{"compound": "ScAsO4", "space_group": "I4_1/amd", "system": "on the lattice of YAsO4", "method": "DFT (PBE)", "calculated band gap [eV]": 2.97}